Calculated properties

According to harmonic transition-state theory on rev-vdW-DF2, Ru(acac)3* ⟶ Ru(CH<sub>3</sub>C(O)CHC(CH<sub>2</sub>)O)(acac)2* + H* over Ru(10-15) at a precoverage of 10.6 B nm⁻² (1.69 nm² cell, acac: acetylacetonate) (remark: this method missed its lab check on clean surfaces' barriers; the surface itself rearranges; the program warned about an electronic state; the search may have missed a lower arrangement of the layer; may be too fast, as any rise to the separated fragments isn't counted) has a log10 of the rate constant of the forward reaction in s⁻¹ at 200 °C of 9.2, a log10 of the rate constant of the forward reaction in s⁻¹ at 300 °C of 9.9 and a log10 of the rate constant of the forward reaction in s⁻¹ at 400 °C of 10.4. At the harmonic transition-state theory on optB88-vdW//rev-vdW-DF2 level, splitting of CH<sub>2</sub>C(CH<sub>2</sub>)N* into CH<sub>2</sub>CN* + CH<sub>2</sub>* on the mixed hafnium/nitrogen-terminated HfN(100) surface (remark: the same calculation in rev-vdW-DF2 missed its lab check on barriers) shows a log10 of the rate constant of the forward reaction in s⁻¹ at 200 °C of -0.7, a log10 of the rate constant of the forward reaction in s⁻¹ at 300 °C of 1.9, a log10 of the rate constant of the forward reaction in s⁻¹ at 400 °C of 3.7 and a common logarithm of the rate constant of the back reaction in s⁻¹ per site, at 300 °C and unit coverages of 5.0. According to harmonic transition-state theory on RPBE//rev-vdW-DF2, *CO<sub>2</sub> → *CO + *O on Ir(211) predosed with oxygen to 5.5 atoms nm⁻² (1.09 nm² cell) (remark: the reactant is unbound in this method, so this means little) has a log10 of the rate constant of the forward reaction in s⁻¹ at 200 °C of -3.7, a log10 of the rate constant of the forward reaction in s⁻¹ at 300 °C of -1.3 and a log10 of the rate constant of the forward reaction in s⁻¹ at 400 °C of 0.5. At the harmonic transition-state theory on rev-vdW-DF2 level, the Si<sub>3</sub>H<sub>8</sub>* → SiH<sub>3</sub>SiH<sub>2</sub>SiH<sub>2</sub>* + H* elementary reaction on Si-terminated IrSi ((011) facet, axes b < a < c) with an Si precoverage of 7.6 per nm² (1.57 nm² cell) (remark: this method missed its lab check on clean surfaces' barriers) shows a log10 of the rate constant of the forward reaction in s⁻¹ at 200 °C of 7.8, a log10 of the rate constant of the forward reaction in s⁻¹ at 300 °C of 8.6, a log10 of the rate constant of the forward reaction in s⁻¹ at 400 °C of 9.1, a common logarithm of the rate constant of the back reaction in s⁻¹ per site, at 300 °C and unit coverages of 0.9 and a log10 of the reaction probability per incident gas molecule at 300 °C of -3.2.